DFT results

Formula	Symmetry	Case	Method	Remark	Result
In2PAs	#25	neutral indium vacancy defect (site 2 of 5), 32-atom supercell	N12	doubtful: the moment doesn't fit the electron count, so bands are partly filled on this k-mesh	calculated ε(lowest unoccupied) − ε(highest occupied) 0.000 eV
Al3AgCo	#156	-	r2SCAN+SOC	-	mean density of states in a window of roughly ±0.4 eV centred on EF 0.297 states/eV per atom
AlPtCoTi	#160	substitutional palladium on the platinum site, substituted fraction x = 1/8	HSE06	-	calculated width of the largest electronic gap close to EF 0.428 eV; calculated ε(lowest unoccupied) − ε(highest occupied) 0.428 eV; total spin magnetic moment of the cell 0.000 Bohr magnetons; largest local magnetic moment (spin contribution) 1.856 Bohr magnetons
Sr2Ag2In	C2/c	(010) surface, 9.1 Å film	HSE12s	doubtful: it includes the strain energy of another functional's geometry	E_surf 0.67 J/m2